Simulation summary

Within r2SCAN, Ni5InP in #123 (remark: doubtful: the average over energy may be far from the value at the Fermi level itself, and can even change the other way) is found to have an electronic density of states near the Fermi level (within about 0.4 eV) of 0.385 states/eV per atom.
Within r2SCAN, Sc2FeC2 in C2/m is found to have an electronic density of states near the Fermi level (within about 0.4 eV) of 0.492 states/eV per atom, a spin polarization around the Fermi energy of -17.36 % and a maximum site-projected spin moment of 1.800 Bohr magnetons.